Computed values

When the neutral point defect Mn_Al in YMn2Al2C (space group P4/mmm, No. 123) (24 atoms/cell) is calculated with DFT-LDA, the D(E) averaged from about 0.4 eV below to about 0.4 eV above EF is 0.677 states/eV per atom, the spin polarisation of the electronic states near the Fermi level is -9.09 %, the total magnetization of the cell is 10.04 μB and the largest on-site spin moment is 3.027 μB.

We ran vdW-DF on the (101) surface plane of CrIr (space group P4/mmm, No. 123) (8.6 Å thick film) and found that its D(E) averaged from about 0.2 eV below to about 0.2 eV above EF is 1.040 states/eV per atom.